DFT results

Q: What does r2SCAN give for Zr on Si's site next to interstitial H in α-quartz SiO2 (P3221) (charge -1, C1 symmetry, local vibrational mode: the 4th highest of 4, mostly of atoms other than the defect's H, in a phonon gap) (remark: may lie within the host's longitudinal optical band)?
A: The share of the mode's kinetic energy (on a nearby O) is 0.43 and the share of the mode's kinetic energy (on a Si 1.75 Å from the defect's H) is 0.41.

Q: What does r2SCAN give for N at the C position paired with interstitial H (N_C–H_i) in 4H-CSi (4H polytype, charge 0, Cs symmetry, local vibrational mode: the 3rd highest of 4)?
A: The share of the mode's kinetic energy (on the defect's H) is 0.94 and the angle of the motion from the c axis (for the defect's H) is 26 degrees.

Q: What does r2SCAN give for C at the O position paired with Ga at the Al position (C_O–Ga_Al) in corundum (Al2O3) (charge +2, C1 symmetry, local vibrational mode: the only one)?
A: The share of the mode's kinetic energy (on the defect's C) is 0.72, the share of the mode's kinetic energy (on an O 1.52 Å from the defect's C) is 0.11, the share of the mode's kinetic energy (on an O 1.56 Å from the defect's C) is 0.05 and the angle of the motion from the c axis (for the defect's C) is 24 degrees.

Q: What does r2SCAN give for N at the O position paired with interstitial H (N_O–H_i) in m-HfO2 (charge 0, at a 3-fold site of O, C1 symmetry, local vibrational mode: the highest of 2, mainly a stretch of N-H)?
A: The share of the mode's kinetic energy (on the defect's H) is 0.94 and the share of the mode's kinetic energy (on the defect's N) is 0.06.

Q: What does r2SCAN give for C at the N position paired with interstitial O (C_N–O_i) in β-N4Si3 (charge +2, C1 symmetry, local vibrational mode: the highest of 2, shared by the defect's O and C)?
A: The share of the mode's kinetic energy (on the defect's C) is 0.64, the share of the mode's kinetic energy (on the defect's O) is 0.26, the share of the mode's kinetic energy (on a Si 1.85 Å from the defect's C) is 0.02 and the angle of the motion from the c axis (for the defect's C) is 75 degrees.

Q: What does r2SCAN give for interstitial H next to interstitial N in wurtzite GaN (P63mc) (charge 0, C1 symmetry, local vibrational mode: the 6th highest of 8, mostly of atoms other than the defect's H and N) (remark: may lie within the host's longitudinal optical band)?
A: The share of the mode's kinetic energy (on an N 1.02 Å from the defect's H) is 0.63, the share of the mode's kinetic energy (on a nearby N) is 0.13, the share of the mode's kinetic energy (on the defect's H) is 0.03 and the share of the mode's kinetic energy (on a nearby Ga) is 0.03.

Task: estimate the r2SCAN result for Bi at a substitutional site paired with interstitial N (Bi_Si–N_i) in Si (charge +2, Cs symmetry, local vibrational mode: the 3rd highest of 3, mostly of atoms other than the defect's N).
Answer: share of the mode's kinetic energy (on a Si 1.78 Å from the defect's N) 0.33, share of the mode's kinetic energy (on a Si 1.74 Å from the defect's N) 0.27, share of the mode's kinetic energy (on a Si 1.71 Å from the defect's N) 0.14 and share of the mode's kinetic energy (on the defect's N) 0.03

Q: What does r2SCAN give for interstitial H (H_i) in OZn (charge +1, C3v symmetry, local vibrational mode: the highest of 3, mainly a stretch of O-H)?
A: The share of the mode's kinetic energy (on the defect's H) is 0.94, the share of the mode's kinetic energy (on an O 0.97 Å from the defect's H) is 0.06 and the angle of the motion from the c axis (for the defect's H) is 0 degrees.

Q: What does r2SCAN give for Nb at the Mo position paired with interstitial H (Nb_Mo–H_i) in 2H-MoS2 (2H polytype, at the measured lattice, charge 0, Cs symmetry, local vibrational mode: the 3rd highest of 3, a bend or wag of H across its bond to S) (remark: the structure may be metastable in r2SCAN; may lie within the host's longitudinal optical band)?
A: The share of the mode's kinetic energy (on the defect's H) is 0.68, the share of the mode's kinetic energy (on an S 1.36 Å from the defect's H) is 0.23 and the angle of the motion from the c axis (for the defect's H) is 90 degrees.

Q: What does r2SCAN give for interstitial H paired with interstitial H (H_i–H_i) in Ge (at the measured lattice, charge 0, Cs symmetry, local vibrational mode: the 3rd highest of 4, mainly a rattling of the whole H2 molecule) (remark: the cell may be too small)?
A: The share of the mode's kinetic energy (on the other of the defect's two H) is 0.59, the share of the mode's kinetic energy (on one of the defect's two H) is 0.40 and the angle of the motion from a ⟨110⟩ direction (for the other of the defect's two H) is 14 degrees.

Q: What does r2SCAN give for interstitial H paired with interstitial H (H_i–H_i) in zinc-blende Si0.5Ge0.5 (an ordered alloy, charge 0, C2v symmetry, local vibrational mode: the 4th highest of 4, mainly a rattling of the whole H2 molecule)?
A: The share of the mode's kinetic energy (on one of the defect's two H) is 0.49, the share of the mode's kinetic energy (on the other of the defect's two H) is 0.48 and the angle of the motion from a ⟨110⟩ direction (for one of the defect's two H) is 5 degrees.

Q: What does r2SCAN give for interstitial O (O_i) in AsGa (charge 0, C1 symmetry, local vibrational mode: the highest of 2, an asymmetric As-O-Ga stretch)?
A: The share of the mode's kinetic energy (on the defect's O) is 0.91, the share of the mode's kinetic energy (on an As 1.76 Å from the defect's O) is 0.07, the share of the mode's kinetic energy (on a Ga 1.82 Å from the defect's O) is 0.03 and the angle of the motion from a ⟨111⟩ direction (for the defect's O) is 4 degrees.

Q: What does r2SCAN give for interstitial F next to interstitial H in InGaZnO4 (P2/m) (Ga and Zn ordered in rows, charge 0, C1 symmetry, local vibrational mode: the highest of 6, mainly a stretch of O-H)?
A: The share of the mode's kinetic energy (on the defect's H) is 0.94 and the share of the mode's kinetic energy (on an O 0.97 Å from the defect's H) is 0.06.

Q: What does r2SCAN give for N at the O position paired with Si at the In position (N_O–Si_In) in cubic In2O3 (charge +3, C1 symmetry, local vibrational mode: the 4th highest of 6, mostly of atoms other than the defect's N and Si)?
A: The share of the mode's kinetic energy (on an O 1.74 Å from the defect's Si) is 0.40, the share of the mode's kinetic energy (on an O 1.73 Å from the defect's Si) is 0.23, the share of the mode's kinetic energy (on an O 1.83 Å from the defect's Si, the higher in share of 2 such) is 0.15, the share of the mode's kinetic energy (on an O 1.83 Å from the defect's Si, the lower in share of 2 such) is 0.13 and the share of the mode's kinetic energy (on the defect's N) is 0.05.

Q: What does r2SCAN give for Si at the Hf position paired with interstitial H (Si_Hf–H_i) in ordered Hf0.5Zr0.5O2 (Pc, no. 7) (polar orthorhombic phase, Hf and Zr in alternate (001) planes, charge -1, C1 symmetry, local vibrational mode: the 6th highest of 6, mainly a stretch of O-Si)?
A: The share of the mode's kinetic energy (on an O 1.66 Å from the defect's Si, the higher in share of 2 such) is 0.48, the share of the mode's kinetic energy (on the defect's Si) is 0.32, the share of the mode's kinetic energy (on the defect's H) is 0.04 and the share of the mode's kinetic energy (on an O 1.66 Å from the defect's Si, the lower in share of 2 such) is 0.03.

Q: What does r2SCAN give for interstitial H paired with interstitial H (H_i–H_i) in 2H-Se2W (P63/mmc, no. 194) (2H polytype, at the measured lattice, charge 0, Ci but nearly C2h symmetry, local vibrational mode: the 2nd highest of 5, mainly a rattling of the whole H2 molecule)?
A: The share of the mode's kinetic energy (on one of the defect's two H) is 0.49, the share of the mode's kinetic energy (on the other of the defect's two H) is 0.49 and the angle of the motion from the c axis (for the other of the defect's two H) is 3 degrees.

Q: What does r2SCAN give for interstitial H (H_i) in hexagonal BN (at the measured lattice, charge +1, C3v symmetry, local vibrational mode: the only one, mainly a stretch of N-H)?
A: The share of the mode's kinetic energy (on the defect's H) is 0.94, the share of the mode's kinetic energy (on an N 1.04 Å from the defect's H) is 0.06 and the angle of the motion from the c axis (for the defect's H) is 0 degrees.